When Ga2In6PtO8 (Fm-3m) is calculated with DFT (r2SCAN), the energy spacing of the two uppermost valence bands is 0.00 eV.
We ran DFT (r2SCAN) on Sn2AuPd3 (P-3m1) and found that its perceptual lightness L* is 79, its a* is -1, its CIELAB b* is 8 and its C*_ab is 8.
When In7Cu2La3 (Cmmm) is calculated with DFT (r2SCAN), the Drude plasma energy ħΩ_p is 3.68 eV, the RMS Fermi velocity is 4.93 ×10⁵ m/s, the ρλ is 19.5 ×10⁻¹⁶ Ω m², the minimum plasma frequency is 1.98 eV, the ħω_p (max) is 4.42 eV and the figure of merit ρλ along the optimal transport axis is 14.6 ×10⁻¹⁶ Ω m².
We ran DFT (r2SCAN) on CsErP4O12 (P21/c) and found that its C46 is -15.7 GPa.